First-principles data

the scandium gallium aluminum nitride ScGaAl₂N₄ (P3m1, No. 156) (biaxial ε_∥ = -1.5%, (0001) plane) was studied in PET-MAD-S 1.6 (machine-learned potential), where its average volume per atom equals 11.4 Å³ per atom.

Within mBJ, rock-salt CaS (biaxial ε_∥ = +2.4%, (111) plane) (remark: doubtful: the gap is so narrow that the bands may be crossed or inverted) is found to have a calculated bandgap energy of 0.11 eV. Experimentally, unstrained CaS (Fm-3m) has a band gap of 4.4 eV.

tetragonal PbTiO3 (P4mm) was studied in MACE-MPA-0 (machine-learned potential), where its bulk modulus B equals 74 GPa. Experimentally, PbTiO3 (P4mm) has a bulk modulus of 85.7 GPa (tetragonal perovskite, X-ray diffraction).

LaAl4 (I4/mmm) was studied in DFT (PBEsol) (remark: without LO-TO splitting), where its top zone-centre optical mode equals 380 cm^-1.

PdPtGeSi (Cm, No. 8) was studied in DFT (PBEsol), where its mass per unit volume equals 10.88 g/cm3, its average nearest-neighbour interatomic distance equals 2.464 Å, its unit-cell parameter a equals 11.36 Å, its cell parameter along the b axis equals 7.139 Å, its c-axis lattice parameter equals 8.297 Å and its cell angle beta (conventional cell) equals 133.1 degrees.

GaAlSb2 (R3m) (-4.5% uniaxial strain along [11-20], other dimensions held) was studied in DFT (PBE) (remark: doubtful), where its m_h* (harmonic average over directions) equals 0.107 m_0.

YPtZn intermetallic (I4mm, No. 107) (under +0.75% shear between [001] and [100]) was studied in PET-MAD-S 1.6 (machine-learned potential), where its strain energy per atom equals 0.037 meV per atom and its shear stress equals 0.138 GPa.

Within RPBE, the scandium bismuth gallium oxide ScBi₂GaO₆ (R3, No. 146) (in the unit cell of ScBi₂AlO₆) (remark: doubtful) is found to have a m_h* (harmonic average over directions) of 3.528 m_0.

the niobium tungsten tin silicide NbW₂SnSi₅ (Cm, No. 8) was studied in DFT (PBE), where its average DOS within approximately ±0.2 eV of the Fermi level equals 0.291 states/eV per atom.

PdAu₃ intermetallic (P-6m2, No. 187) was studied in DFT (LDA), where its calculated bandgap energy equals 0.00 eV.

Zn₃Ba₂As₂O₂ (I4/mmm, No. 139) was studied in DFT (r2SCAN), where its average volume per atom equals 19.2 Å³ per atom.

Within SevenNet-l3i5 (machine-learned potential), the manganese hafnium oxide MnHfO₃ (R3c, No. 161) (biaxial ε_∥ = +0.75%, (0001) plane) is found to have an average volume per atom of 12.4 Å³ per atom.

Within r²SCAN+rVV10, HfMoN2 (C2/m) is found to have a calculated bandgap energy of 0.00 eV.

the cadmium mercury sulfide CdHg₂S₃ (P3m1, No. 156) was studied in hybrid DFT (HSE06), where its calculated smallest valence-to-conduction band gap at the same k-point equals 0.901 eV.

the copper platinum antimonide CuPtSb (F-43m, No. 216) was studied in SevenNet-l3i5 (machine-learned potential), where its polycrystalline longitudinal sound velocity equals 3.450 km s⁻¹, its isotropic aggregate V_S equals 0.597 km s⁻¹ and its Debye temperature derived from elastic moduli equals 76.16 K.

MgZn7O8 (P3m1) was studied in DFT (PBEsol), where its unit-cell parameter a equals 3.244 Å, its c-axis lattice parameter equals 20.82 Å, its mass per unit volume equals 5.338 g/cm3, its average nearest-neighbour interatomic distance equals 1.973 Å, its d_min(Mg–first shell) equals 1.961 Å and its maximum distance from Mg to its first-shell neighbors equals 1.982 Å.

the niobium molybdenum nitride NbMoN₂ (P-6, No. 174) was studied in SevenNet-l3i5 (machine-learned potential) (remark: without LO-TO splitting), where its top zone-centre optical mode equals 657 cm^-1.

the gold tin antimonide Au₃SnSb (P2/m, No. 10) was studied in DFT (PBEsol), where its average of the 11 shortest interatomic distances from the Sn site equals 3.180 Å.

MgZnO2 (R-3m) (-1% biaxial strain in the (0001) plane) was studied in rigid-ion Morse (force field) (remark: without LO-TO splitting), where its top zone-centre optical mode equals 717 cm^-1.

anatase HfO2 (I41/amd) (+3.6% shear strain between [110] and [001]) was studied in DFT (PBEsol), where its frequency of the lowest Γ-point optical mode (negative values denote imaginary frequencies) equals 116.5 cm^-1 and its mean clamped-ion dielectric constant equals 4.143. Experimentally, unstrained HfO2 (phase not stated) has an electronic permittivity of 4 (from refractive index squared).

zinc-blende InP (F-43m, No. 216) ([110] axis strained uniaxially by -1.5%) was studied in optB88-vdW, where its frequency of the lowest Γ-point optical mode (negative values denote imaginary frequencies) equals 286.9 cm^-1.

Co₂Ti₂Ba₂As₄O (I4/mmm, No. 139) was studied in DFT (PBE), where its average DOS within approximately ±0.4 eV of the Fermi level equals 0.653 states/eV per atom, its spin polarization P close to the Fermi level equals 6.60 % and its largest atomic spin magnetic moment equals 0.543 Bohr magnetons.

the scandium indium gallium nitride Sc₃In₃GaN₇ (R3m, No. 160) was studied in DFT (PBE) (remark: doubtful: it includes the strain energy of another functional's geometry), where its formation enthalpy equals -0.65 eV per atom.

SnGeO4 (Pnc2) (+3% biaxial strain in the (001) plane, other dimensions held) was studied in rev-vdW-DF2, where its m_h* (harmonic average over directions) equals 1.991 m_0.